First-principles data

Task: estimate the r2SCAN+SOC result for the Hf₅Ga(010) surface in Cmmm (13.1 Å thick).
Answer: calculated band gap 0.00 eV